Ga4Al2SbAs5 [P3m1]; PBEsol; average volume per atom 23.8 Å³/atom
ZrSnS4 [P2/m], +1% uniaxial strain along [001]; PET-OMAD-S+D3(BJ) (machine-learned potential); average volume per atom 21.0 Å³/atom